{"formula": "hexagonal RhCu (11-20)", "sg": "P-6m2, No. 187", "case": "thickness t = 5.3 Å", "xc": "PBE", "density of states within about 0.2 eV of the Fermi energy [states/eV per atom]": 1.331}